{"formula": "C8H7AsO2", "sg": "P21", "xc": "DFT-r2SCAN", "mean clamped-ion dielectric constant": 3.070, "direction-averaged n(0)": 1.752}